{"compound": "Sc₂Ga₂InN₅", "space_group": "Immm", "method": "PBE0", "remark": "doubtful: the cell and its end members may not have kept one structure", "Sc₄InN₅–Ga₄InN₅ mixing energy (Immm endmembers as reference) [meV/atom]": 38.57}
{"compound": "ScGa₃InN₅", "space_group": "Imm2", "method": "GGA-PBEsol", "remark": "doubtful: the cell and its end members may not have kept one structure", "Sc₄InN₅–Ga₄InN₅ mixing energy (Immm endmembers as reference) [meV/atom]": 24.77}